Calculated properties

KHgCl<sub>3</sub> (space group Pnma), gap: G0W0 by the Bethe-Salpeter equation (on r²SCAN's bands, from G0W0's gap) => calculated energy of the lowest optically active exciton (with E<sub>g</sub> from G0W0) 4.16 eV
BaSbF<sub>5</sub> (space group Pbcm), gap: G0W0 by the Bethe-Salpeter equation (on r²SCAN's bands, from G0W0's gap) => calculated energy of the lowest optically active exciton (with E<sub>g</sub> from G0W0) 6.91 eV
SrI<sub>2</sub>·6H<sub>2</sub>O (space group P321), gap: G0W0 by the Bethe-Salpeter equation (on r²SCAN's bands, from G0W0's gap) => calculated energy of the lowest optically active exciton (with E<sub>g</sub> from G0W0) 5.39 eV
B<sub>2</sub>P<sub>2</sub>O<sub>7</sub>F<sub>2</sub> (space group R-3), gap: G0W0 by the Bethe-Salpeter equation (on r²SCAN's bands, from G0W0's gap) => calculated energy of the lowest optically active exciton (with E<sub>g</sub> from G0W0) 10.06 eV
C2H6B2F2 (space group P-1), gap: G0W0 by the Bethe-Salpeter equation (on r²SCAN's bands, from G0W0's gap) => calculated energy of the lowest optically active exciton (with E<sub>g</sub> from G0W0) 7.29 eV
LiSiC<sub>2</sub> (space group I-4m2), gap: G0W0 by the Bethe-Salpeter equation (on r²SCAN's bands, from G0W0's gap) => calculated energy of the lowest optically active exciton (with E<sub>g</sub> from G0W0) 2.96 eV
KNb<sub>3</sub>O<sub>8</sub> (potassium triniobate) (space group Cmcm), gap: G0W0 by the Bethe-Salpeter equation (on r²SCAN's bands, from G0W0's gap) => calculated energy of the lowest optically active exciton (with E<sub>g</sub> from G0W0) 4.26 eV
Sr9Y2O12 (space group P-3m1), gap: G0W0 by the Bethe-Salpeter equation (on r²SCAN's bands, from G0W0's gap) => calculated energy of the lowest optically active exciton (with E<sub>g</sub> from G0W0) 5.27 eV
KSbO<sub>2</sub> (space group Pbcm), gap: G0W0 by the Bethe-Salpeter equation (on r²SCAN's bands, from G0W0's gap) => calculated energy of the lowest optically active exciton (with E<sub>g</sub> from G0W0) 3.68 eV
K<sub>11</sub>In(PO<sub>4</sub>)<sub>4</sub> (space group P1), gap: G0W0 by the Bethe-Salpeter equation (on r²SCAN's bands, from G0W0's gap) => calculated energy of the lowest optically active exciton (with E<sub>g</sub> from G0W0) 5.24 eV
Rb<sub>3</sub>NaEr<sub>2</sub>(IO<sub>3</sub>)F<sub>9</sub> (space group R3m), gap: G0W0 by the Bethe-Salpeter equation (on r²SCAN's bands, from G0W0's gap) (remark: 4f levels left out) => calculated energy of the lowest optically active exciton (with E<sub>g</sub> from G0W0) 6.03 eV
Dy4Mg2ZrGeO12 (space group P-1), gap: G0W0 by the Bethe-Salpeter equation (on r²SCAN's bands, from G0W0's gap) (remark: 4f levels left out) => calculated energy of the lowest optically active exciton (with E<sub>g</sub> from G0W0) 6.04 eV
SiO(SeO<sub>3</sub>) (space group P2<sub>1</sub>) by the Bethe-Salpeter equation (on r²SCAN's bands, from G0W0's gap) => calculated energy of the lowest optically active exciton (with E<sub>g</sub> from G0W0) 5.25 eV
YScO<sub>2</sub>(O<sub>2</sub>) (space group Cm) by the Bethe-Salpeter equation (on r²SCAN's bands, from G0W0's gap) => calculated energy of the lowest optically active exciton (with E<sub>g</sub> from G0W0) 5.09 eV
ZnTaO<sub>3</sub> (space group P-1) by the Bethe-Salpeter equation (on r²SCAN's bands, from G0W0's gap) => calculated energy of the lowest optically active exciton (with E<sub>g</sub> from G0W0) 2.95 eV
HfTi<sub>2</sub>SnO<sub>7</sub> (space group Cm), gap: G0W0 by the Bethe-Salpeter equation (on r²SCAN's bands, from G0W0's gap) => calculated energy of the lowest optically active exciton (with E<sub>g</sub> from G0W0) 3.17 eV
SrO<sub>2</sub> (strontium peroxide) (space group Pa-3), gap: G0W0 by the Bethe-Salpeter equation (on r²SCAN's bands, from G0W0's gap) => calculated energy of the lowest optically active exciton (with E<sub>g</sub> from G0W0) 4.12 eV
double perovskite neodymium magnesium titanate by the Bethe-Salpeter equation (on r²SCAN's bands, from G0W0's gap) (remark: 4f levels left out) => calculated energy of the lowest optically active exciton (with E<sub>g</sub> from G0W0) 4.74 eV
Ca2Al2GeO7 (space group P-421m), gap: G0W0 by the Bethe-Salpeter equation (on r²SCAN's bands, from G0W0's gap) => calculated energy of the lowest optically active exciton (with E<sub>g</sub> from G0W0) 6.28 eV